At the r2SCAN with HSE06 band edges level, a NbCr2/SiGe(110) Schottky contact (remark: this method failed its lab check) shows a Schottky barrier height for electrons of 0.61 eV and a Schottky barrier height for holes of 0.42 eV. According to r2SCAN+rVV10, a ZnGa2Te4(100) [I-4]/LuNiSb(100) [F-43m] junction has an ideal work of separation of 1.06 J/m2, a shortest nearest-neighbor distance across the interface of 2.44 angstrom and an interfacial dipole shift of 1.43 eV. At the r²SCAN level, a-Al2O3 covered by crystalline Zr3YN4, interfacial oxygen 7 nm⁻² (remark: a learned potential made the glass; this method failed its lab check) shows an effective gate work function φ_m,eff of 5.057 eV. According to r²SCAN, a Sc/β-Ga2O3(-201) Schottky contact has an interfacial energy σ of -7.78 J/m2. At the r2SCAN with HSE06 band edges level, Tl3Ni on amorphous Al2O3 (remark: a learned potential made the glass; doubtful) shows a Schottky barrier height for holes of 4.50 eV. According to r2SCAN+rVV10, a Co2AlSi2(01-11) [P-3m1]/GaSb(100) [F-43m] junction has a shortest nearest-neighbor distance across the interface of 2.38 angstrom and an interfacial dipole shift of 0.53 eV. According to r2SCAN+rVV10 with HSE06 band edges, a ZrTe2(0001) [P-3m1] contact to Bi2O2S(021) [Pnnm] (remark: this method failed a lab check: a barrier's change between two metals on one substrate) has a Schottky barrier height for holes of 0.49 eV. According to r2SCAN+rVV10, a NdTe(100) [Fm-3m]/BaGeF6(10-10) [R-3m] junction (remark: this method failed a lab check: work of separation) has an ideal work of separation of 0.28 J/m2.